1. Ni$_{2}$RhPt (#123): r2SCAN formation enthalpy -0.05 eV atom⁻¹
2. La$_{2}$AgSb$_{3}$O$_{11}$ (#201): PBEsol crystal density 6.98 g/cm3, E$_{compound}$ − E$_{competing}$ phases 52 meV/atom
3. Mg$_{3}$SbN (#221): r2SCAN crystal density 4.23 g/cm3, E$_{compound}$ − E$_{competing}$ phases -37 meV/atom, cohesion energy 3.25 eV atom⁻¹
4. BaGe$_{4}$O$_{9}$ (#150): r2SCAN formation enthalpy -2.10 eV atom⁻¹